Simulation summary

With MS2, we obtain for a sheet of Cd2PCl (+2.4% uniaxial strain in its plane, at right angles to a shortest lattice vector) (remark: doubtful) an ionisation energy of 4.47 eV.
Calculations on a two-dimensional structure of HfSSe with DFT (PBE) yield an ionisation energy of 5.83 eV.